Crystal & Case & Functional & Remark & Result \\
\hline
hydroxylated m-ZrO$_{2}$($\bar{1}$11) at a bridging OH coverage of 4.5 nm⁻² & surface Zr atom (bonded to 6 O, and to N of the adsorbate; 1.2 Å below the adsorbate-free surface's top heavy atom) beside the adsorbed product of the step O-Zr(C5H5)(NMe2)2* + O3 → O-Zr(C5H5)(NMe2)(NMeCH2-OOOH)* (earlier: ZrCp(NMe2)3 binds at O-H and loses NMe2 as HNMe2), surface coverage 0.75 nm⁻² & HSE06 ΔSCF on r2SCAN+rVV10 geometries & its lab check passed, but had no case like this; the product may have lower forms; less sure for a transition metal in a compound & core-level Zr 3d5/2 binding-energy shift (relative to the substrate's own line) 0.21 eV \\
bare Ge(100) in the p(2×2) buckled-dimer reconstruction & Zr atom (in Cl3Zr; bonded to 3 Cl, and to 3 Ge of the surface) of the adsorbed product of the step ZrCl4 → ZrCl3* + Cl*, surface coverage 0.78 nm⁻² & HSE06 ΔSCF on r2SCAN+rVV10 geometries & not checked against measurements; the product may have lower forms; less sure, as electrons probably drifted into a level that the hole pulls down; less sure for a transition metal in a compound & core-level Zr 3d5/2 binding-energy shift (relative to Zr bonded to 4 Cl in gaseous ZrCl4) -3.90 eV \\
amorphous InGaZnO4 with 6.9 OH per nm² & Zr atom (in Cl2Zr; bonded to 2 Cl, and to 3 O of the surface) of the adsorbed product of the step O-H* + O-ZrCl3* → (O)2ZrCl2* + HCl (earlier: ZrCl4 binds at O-H and loses Cl as HCl), coverage 0.86 per nm² & HSE06 ΔSCF on r2SCAN+rVV10 geometries & not checked against measurements; one small patch, and a learned potential made the glass; the surface is metastable, as it has a lower form; the product may have lower forms; less sure for a transition metal in a compound & core-level Zr 3d5/2 binding-energy shift (relative to Zr bonded to 4 Cl in gaseous ZrCl4) -3.45 eV \\